Simulation summary

At the HSE06 level, the •Ga≡N3 defect near the interface of SiO2 on polar-face Al0.25Ga0.75N (0.6 Å into the Al0.25Ga0.75N from interface 1, the metal face, (0001), of Al0.25Ga0.75N against SiO2, total charge 0, reaction: Ga• + H2O → Ga-OH + H) (remark: one path at one site in one model; the released atom ends up bonded, not free; the end is hardly a minimum; the products have a lower arrangement; not checked against measurements) shows a reverse barrier of 0.03 eV and a total-energy change from initial to final state of 1.82 eV.
At the HSE06 level, the point defect H_i in cubic ZnS (using elemental reference phases for the atomic chemical potentials) (remark: not checked against measurements) shows a defect formation energy with E_F halfway between the VBM and CBM of 1.43 eV, an energetically most favorable charge state, Fermi level halfway between VBM and CBM of 1 e, a charge-state +1 formation energy (E_F at the VB maximum) of -0.26 eV and a charge-state -1 formation energy (E_F at the VB maximum) of 4.15 eV.